DFT results

| formula | symmetry | case | functional | nuclear quadrupole splitting of Au [mm/s] | V_zz(Au) [×10²¹ V/m²] | Au-site field-gradient asymmetry parameter |
|---|---|---|---|---|---|---|
| YPd₈Au₂ intermetallic | C2/m | 197Au Mössbauer spectroscopy | DFT (r2SCAN) | -0.12 | -1.09 | 0.58 |